| Formula | Symmetry | Case | experimental value | Theory | Remark | Result |
|---|---|---|---|---|---|---|
| SbBN2 | P-3m1, No. 164 | +4.5% strain along the [0001] axis, no transverse cell relaxation | - | HSE06@PBE | - | calculated bandgap 2.37 eV |
| Ti2SiGe | C2/m, No. 12 | (010) plane strained biaxially by -1.2% | - | PBEsol | - | DOS within ~0.2 eV of EF 0.503 states/eV per atom; strain energy 2.989 meV/atom; ⟨σ∥⟩ (tension positive) -2.623 GPa |
| MgLa3 | Pm-3m, No. 221 | - | - | PBEsol | - | formation enthalpy -0.02 eV atom⁻¹ |
| Co12Ni10InSi6 | F-43m | - | - | PBE | - | a-axis lattice constant 11.13 Å |
| Ta2TiVC4 | C2/m | - | - | PET-OMAD-S (machine-learned potential) | - | B0 282 GPa |
| In2GaAs3 | I-4m2, No. 119 | - | - | PBE0 | - | calculated bandgap 1.15 eV |
| Al6Sb5As | Pm | +3% uniaxial strain along [100] | - | RPBE | - | calculated min. direct gap 0.676 eV |
| 1T-HfS2 | - | (0001) plane strained biaxially by +1.5% | unstrained HfS2 (P-3m1): band gap 1.9 eV | PBE0 | - | calculated bandgap 2.54 eV |
| 2H delafossite CuInO2 | - | +1.2% shear deformation between [11-20] and [0001] | - | r2SCAN | - | calculated bandgap 0.67 eV |
| CdZnTe2 | R3m | - | - | AM05 | - | mean atomic volume 31.8 Å3/atom |
| MnPO3 | - | nanosheet | - | WC | not the ground state | calculated bandgap 1.27 eV |
| AlNbO4 | P-4m2 | - | - | HSE06@PBE | - | calculated bandgap 4.33 eV |
| CSi5 | P-6m2, No. 187 | +1% (0001) biaxial strain, out-of-plane dimension fixed | - | GFN1-xTB (tight binding) | - | DOS within ~0.4 eV of EF 0.129 states/eV per atom; strain energy 2.383 meV/atom; ⟨σ∥⟩ (tension positive) 2.039 GPa |
| SnWO5 | Pm, No. 6 | under 12 GPa pressure | - | PBE | - | a-axis lattice constant 3.698 Å; length of lattice vector b 3.733 Å; c-axis lattice parameter 6.405 Å; calculated density 7.191 g/cm^3; mean distance to the closest neighbouring atom 1.893 Å; shortest O–neighbor distance in the first coordination shell 1.803 Å |
| LiMnPO4 | R-3, No. 148 | - | - | SCAN | not the ground state | magnetic moment per atom 0.71 Bohr magnetons per atom |
| wurtzite AlP | - | under 4 GPa pressure | AlP (F-43m) at ambient pressure: smallest direct gap 3.62 eV | B3PW91 | - | calculated min. direct gap 3.893 eV |